Calculated properties

Task: estimate the r²SCAN ΔSCF result for S replacing As next to the As vacancy in CuAu-type In<sub>0.5</sub>Ga<sub>0.5</sub>As (In and Ga in alternate (001) planes (the real alloy is mostly random), charge 0, atom: As with 2 Ga at 2.43 to 2.47 Å and 2 In at 2.62 to 2.63 Å, 4.1 Å from the defect) (remark: such values missed their lab check; one k-point can split like atoms by about 0.3 eV).
Answer: core-level As 3d binding-energy shift (relative to the perfect crystal) -0.31 eV, initial-state part of the As 3d shift (relative to the perfect crystal) -0.29 eV and final-state (screening) part of the As 3d shift (relative to the perfect crystal) -0.02 eV

Task: estimate the r²SCAN ΔSCF result for As replacing Ge next to Ga replacing Ge in rutile GeO<sub>2</sub> (charge 0, atom: As with 6 O at 1.80 to 1.87 Å, part of the defect) (remark: such values missed their lab check).
Answer: core-level As 3d binding-energy shift (relative to As on Ge's site at charge +1) -0.45 eV, initial-state part of the As 3d shift (relative to As on Ge's site at charge +1) -0.46 eV and final-state (screening) part of the As 3d shift (relative to As on Ge's site at charge +1) 0.01 eV

Q: What does PBEsol ΔSCF on r²SCAN geometries give for Si on Ga's site next to Zn on Ga's site in zinc-blende GaAs (F-43m) (charge 0, atom: As with 1 Si at 2.37 Å, 2 Ga at 2.47 Å and 1 Zn at 2.48 Å, 2.4 Å from the defect) (remark: such values missed their lab check; one k-point can split like atoms by about 0.3 eV)?
A: The core-level As 3d binding-energy shift (relative to the perfect crystal) is 0.09 eV.

Q: What does HSE06 ΔSCF on r²SCAN geometries give for Be replacing B next to the H interstitial in zinc blende BAs (charge 0, atom: As with 3 B at 2.05 to 2.06 Å and 1 Be at 2.10 Å, 2.1 Å from the defect) (remark: such values missed their lab check; one k-point can split like atoms by about 0.3 eV)?
A: The core-level As 3d binding-energy shift (relative to the perfect crystal) is -0.50 eV.

Task: estimate the HSE06 ΔSCF on r²SCAN geometries result for Sn replacing Al in zinc blende AlAs (F-43m) (charge +1, atom: As with 3 Al at 2.47 Å and 1 Sn at 2.60 Å, 2.6 Å from the defect) (remark: such values missed their lab check; one k-point can split like atoms by about 0.3 eV).
Answer: core-level As 3d binding-energy shift (relative to the perfect crystal) 0.64 eV

Q: What does PBEsol ΔSCF on r²SCAN geometries give for As replacing Si next to Cl replacing C in 4H-SiC (P6<sub>3</sub>mc) (4H polytype, charge 0, on the Si site with 4 C at 1.89 to 1.90 Å and the C site with 4 Si at 1.88 to 1.90 Å, atom: As with 3 C at 1.91 to 1.92 Å and 3 Si at 2.52 Å, part of the defect) (remark: such values missed their lab check; less sure, as charge may have moved towards the hole)?
A: The core-level As 3d binding-energy shift (relative to As on Si's site at charge +1) is -1.65 eV.

Task: estimate the PBEsol ΔSCF on HSE06 geometries result for an As atom (bonded to 1 Al at 2.42 Å, 1 Ga at 2.45 Å and 1 In at 2.62 Å; 4.9 Å from the defect's centre; 0.7 Å into the In0.5Ga0.5As from the interface) at an O vacancy (charge 0; 1.0 Å into the amorphous Al2O3 from the interface) in a stack of Al<sub>2</sub>O<sub>3</sub> on the As-terminated (001) face of In<sub>0.5</sub>Ga<sub>0.5</sub>As (remark: atoms' shifts narrowly missed their lab check; one small model of the interface; the alloy is an ordered stand-in; includes a wider rearrangement of the stack).
Answer: core-level As 3d binding-energy shift (relative to the same atom without the defect) -0.62 eV, initial-state part of the As 3d shift (relative to the same atom without the defect) -0.71 eV and final-state (screening) part of the As 3d shift (relative to the same atom without the defect) 0.09 eV

Task: estimate the PBEsol ΔSCF on HSE06 geometries result for an As atom (bonded to 1 As at 2.48 Å, 2 Ga at 2.49 to 2.52 Å and 1 Al at 2.77 Å; 0.0 Å from the defect's centre; 1.0 Å into the GaAs from the interface) at an As dangling bond (backed by two Ga and one Al) (charge +1; 1.0 Å into the GaAs from the interface) in a stack of Al<sub>2</sub>O<sub>3</sub> on the As-terminated (001) face of GaAs (remark: atoms' shifts narrowly missed their lab check; one small model of the interface).
Answer: core-level As 3d binding-energy shift (relative to the mean line inside the GaAs without the defect) 0.31 eV, initial-state part of the As 3d shift (relative to the mean line inside the GaAs without the defect) 0.32 eV and final-state (screening) part of the As 3d shift (relative to the mean line inside the GaAs without the defect) -0.01 eV